Cs2RbK2LiBi2 [R3m] by HSE => bulk modulus K 11 GPa
Si13C [Imm2] by GGA-PBEsol => bulk modulus K 99 GPa
AuAgIn intermetallic [No. 107] by MACE-MPA-0 (machine-learned potential) => bulk modulus K 78 GPa
BeCdSn2As4 [I-42m] by MACE-MPA-0 (machine-learned potential) => bulk modulus K 58 GPa
WNi₈ intermetallic [No. 139] by MEAM (force field) => bulk modulus K 233 GPa
MgInSnBi intermetallic [No. 99] by GGA-PBEsol => bulk modulus K 48 GPa
Pd3AuSn6 [R-3m] by PET-OMAD-S (machine-learned potential) => bulk modulus K 89 GPa
FeCo3Ni2 [P3m1] by EAM (force field) => bulk modulus K 168 GPa
iron cobalt germanide FeCo₄Ge [No. 12] by SevenNet-l3i5 (machine-learned potential) => bulk modulus K 194 GPa
Cr₃Pt₃Au₂ intermetallic [No. 65] by GGA-PBEsol (remark: not the ground state) => bulk modulus K 171 GPa
Co₇NiCu₄ intermetallic [No. 156] by EAM (force field) => bulk modulus K 154 GPa
cadmium mercury zinc sulfide CdHg₂Zn₂S₅ [No. 8] by Stillinger-Weber (force field) => bulk modulus K 73 GPa
strontium nickel germanide SrNiGe₃ [No. 107] by GGA-PBEsol => bulk modulus K 85 GPa
Rh₃Sn₄ intermetallic [No. 166] by GGA-PBEsol => bulk modulus K 132 GPa
W₂PtAl₃ intermetallic [No. 166] by HSE => bulk modulus K 213 GPa
titanium niobium germanide TiNb₄Ge₃ [No. 140] by GGA-PBEsol => bulk modulus K 187 GPa
V₃Mn₂Fe intermetallic [No. 123] by PET-OMat-S (machine-learned potential) => bulk modulus K 215 GPa
KGaPo₂ [No. 140] by GGA-PBEsol => bulk modulus K 19 GPa
HfTi7N4 [Imm2] by GGA-PBEsol => bulk modulus K 215 GPa
CsUO₃Br [No. 11] by MACE-MPA-0 (machine-learned potential) => bulk modulus K 21 GPa
BaSrAu₄ intermetallic [No. 191] by GGA-PBEsol => bulk modulus K 58 GPa
CaMg₂P₂O₈ [No. 147] by MACE-MPA-0 (machine-learned potential) => bulk modulus K 79 GPa
MnZnCr₃AlSe₈ [No. 160] by MACE-MPA-0 (machine-learned potential) => bulk modulus K 66 GPa
Ni6Co3Cu2Al [Immm] by EAM (force field) => bulk modulus K 151 GPa
LaPdGa intermetallic [No. 187] by WC => bulk modulus K 81 GPa
Zr₂Pd₄ZnAl intermetallic [No. 164] by PET-OMat-S (machine-learned potential) => bulk modulus K 139 GPa
TiTa₅Ni₂ intermetallic [No. 115] by r²SCAN => bulk modulus K 204 GPa
Au₅Ag₂In₃ intermetallic [No. 15] by MACE-MPA-0 (machine-learned potential) => bulk modulus K 74 GPa
Cd₂HgSeTe₂ [No. 36] by GGA-PBEsol => bulk modulus K 44 GPa
MoCoRhCu intermetallic [No. 119] by GGA-PBEsol (remark: doubtful: it relaxed to a cell whose proportions differ from the given one's by over 8%) => bulk modulus K 266 GPa
InGa₄NAs₄ [No. 8] by PET-OMAD-S (machine-learned potential) => bulk modulus K 72 GPa
Ba3Pd2Zn4 [C2/m] by GGA-PBEsol => bulk modulus K 41 GPa